First-principles data

tetragonal Pb5S2Se2Te in I-4m2 | SCAN | directionally averaged hole effective mass (harmonic mean): 0.295 mₑ